{"compound": "CaSO4", "space_group": "P6422", "system": "V substituting for S, 1 in 6", "method": "r2SCAN meta-GGA", "a-axis lattice constant [Å]": 7.027, "c-axis lattice parameter [Å]": 6.364, "average bond length at the dopant site (4 nearest neighbors) [Å]": 1.696, "relative change in volume per atom [%]": 2.774}
{"compound": "Pt6PdNi", "space_group": "P4/mmm, tetragonal", "method": "r2SCAN meta-GGA", "a-axis lattice constant [Å]": 3.899, "c-axis lattice parameter [Å]": 7.762}
{"compound": "HfNAt", "system": "ultrathin sheet", "method": "r2SCAN meta-GGA", "a-axis lattice constant [Å]": 3.766, "b-axis length [Å]": 4.113, "thickness between the outermost atoms [Å]": 6.400}
{"compound": "Ba2PdCu3Sb4", "space_group": "C222", "system": "Ge substituting for Sb (site 2 of 3), 1 in 12", "method": "r2SCAN meta-GGA", "a-axis lattice constant [Å]": 6.636, "b-axis length [Å]": 6.661, "c-axis lattice parameter [Å]": 10.66, "average bond length at the dopant site (4 nearest neighbors) [Å]": 2.590, "relative change in volume per atom [%]": -1.245}
{"compound": "WPt4", "space_group": "C2/m", "method": "r2SCAN meta-GGA", "a-axis lattice constant [Å]": 8.832, "b-axis length [Å]": 3.900, "c-axis lattice parameter [Å]": 6.245}
{"compound": "Zr5NbC5", "space_group": "C2/m", "method": "r2SCAN meta-GGA", "a-axis lattice constant [Å]": 10.40, "b-axis length [Å]": 4.664, "c-axis lattice parameter [Å]": 6.608, "mass density [g cm⁻³]": 6.649, "average distance from each atom to its closest neighbor [Å]": 2.275, "β (conventional cell) [°]": 108.4}
{"compound": "La2GaAl2Si3", "space_group": "Pm, monoclinic", "method": "r2SCAN meta-GGA", "remark": "doubtful: the k-mesh, or the interpolation on it, may be too coarse", "a-axis lattice constant [Å]": 6.503, "b-axis length [Å]": 4.512, "c-axis lattice parameter [Å]": 6.509}
{"compound": "Pd3Ag5", "space_group": "Cmmm", "method": "r2SCAN meta-GGA", "a-axis lattice constant [Å]": 7.891, "b-axis length [Å]": 8.115, "c-axis lattice parameter [Å]": 4.072}
{"compound": "ScOI (scandium oxyiodide)", "system": "ultrathin sheet", "method": "r2SCAN meta-GGA", "a-axis lattice constant [Å]": 3.870, "b-axis length [Å]": 7.223, "thickness between the outermost atoms [Å]": 6.440}
{"compound": "GeTe2 (germanium ditelluride)", "space_group": "I-42d, tetragonal", "system": "In_Ge center, with 10% indium", "method": "DFT (PBEsol)", "a-axis lattice constant [Å]": 5.765, "c-axis lattice parameter [Å]": 11.35, "average bond length at the dopant site (4 nearest neighbors) [Å]": 2.812, "relative change in volume per atom [%]": -1.272}
{"compound": "Ti2WNb2C5", "space_group": "R3m, rhombohedral", "system": "Hf_Nb center (site 2 of 2), on 1 of 8 sublattice sites", "method": "r2SCAN meta-GGA", "a-axis lattice constant [Å]": 3.115, "c-axis lattice parameter [Å]": 38.16, "average bond length at the dopant site (6 nearest neighbors) [Å]": 2.249, "relative change in volume per atom [%]": 0.593}
{"compound": "Fe3CoPt2Ni2", "space_group": "Pmmm, orthorhombic", "method": "r2SCAN meta-GGA", "a-axis lattice constant [Å]": 3.676, "b-axis length [Å]": 3.709, "c-axis lattice parameter [Å]": 7.329}
{"compound": "MgCd3Sn2O8", "space_group": "Pm, monoclinic", "method": "HSE06 hybrid DFT", "a-axis lattice constant [Å]": 5.462, "b-axis length [Å]": 3.159, "c-axis lattice parameter [Å]": 9.891}
{"compound": "HfV3In2C2", "space_group": "P3m1, trigonal", "system": "Ti_V center (site 3 of 3), on 1 of 12 sublattice sites", "method": "r2SCAN meta-GGA", "a-axis lattice constant [Å]": 3.099, "c-axis lattice parameter [Å]": 13.88, "average bond length at the dopant site (3 nearest neighbors) [Å]": 2.120, "relative change in volume per atom [%]": 0.822}
{"compound": "RuTlTeO6", "space_group": "P312, trigonal", "method": "DFT (PBEsol)", "a-axis lattice constant [Å]": 5.256, "c-axis lattice parameter [Å]": 5.094, "mass density [g cm⁻³]": 7.208, "average distance from each atom to its closest neighbor [Å]": 2.020, "shortest interatomic distance [Å]": 1.961}
{"compound": "La2Zn3MnGe4", "space_group": "P-4m2, tetragonal", "method": "r2SCAN meta-GGA", "a-axis lattice constant [Å]": 4.343, "c-axis lattice parameter [Å]": 10.48}
{"compound": "In4GaAlSb6", "space_group": "Pmm2, orthorhombic", "system": "Mg_In center (site 2 of 4), on 1 of 8 sublattice sites", "method": "r2SCAN meta-GGA", "a-axis lattice constant [Å]": 5.471, "b-axis length [Å]": 5.881, "c-axis lattice parameter [Å]": 9.664, "average bond length at the dopant site (8 nearest neighbors) [Å]": 3.091, "relative change in volume per atom [%]": -1.078}
{"compound": "AuAl", "space_group": "Pnma, orthorhombic", "system": "Fe_Au center, with 12.5% iron", "method": "r2SCAN meta-GGA", "a-axis lattice constant [Å]": 6.091, "b-axis length [Å]": 3.495, "c-axis lattice parameter [Å]": 6.315, "average bond length at the dopant site (10 nearest neighbors) [Å]": 2.729, "relative change in volume per atom [%]": -2.599}
{"compound": "LaScZn4", "space_group": "F-43m, cubic", "method": "DFT (PBEsol)", "a-axis lattice constant [Å]": 7.586}
{"compound": "IrSn", "space_group": "P-3m1, trigonal", "method": "r2SCAN meta-GGA", "a-axis lattice constant [Å]": 3.987, "c-axis lattice parameter [Å]": 5.641}
{"compound": "Sc3In2Al3N8", "space_group": "R3m, rhombohedral", "method": "r2SCAN meta-GGA", "a-axis lattice constant [Å]": 3.100, "c-axis lattice parameter [Å]": 60.74}
{"compound": "CaAuInGa", "space_group": "C2/m", "method": "DFT (PBEsol)", "a-axis lattice constant [Å]": 10.46, "b-axis length [Å]": 4.490, "c-axis lattice parameter [Å]": 7.196, "mass density [g cm⁻³]": 8.295, "average distance from each atom to its closest neighbor [Å]": 2.799, "β (conventional cell) [°]": 92.28}
{"compound": "LaNi2Al5", "space_group": "Immm, orthorhombic", "method": "r2SCAN meta-GGA", "a-axis lattice constant [Å]": 4.013, "b-axis length [Å]": 7.012, "c-axis lattice parameter [Å]": 9.664, "mass density [g cm⁻³]": 4.778, "average distance from each atom to its closest neighbor [Å]": 2.459, "shortest interatomic distance [Å]": 2.271}
{"compound": "SnGe3Se3Te", "space_group": "R3m, rhombohedral", "system": "Cu_Sn center, on 1 of 4 sublattice sites", "method": "r2SCAN meta-GGA", "a-axis lattice constant [Å]": 3.988, "c-axis lattice parameter [Å]": 45.19, "average bond length at the dopant site (3 nearest neighbors) [Å]": 2.347, "relative change in volume per atom [%]": 0.115}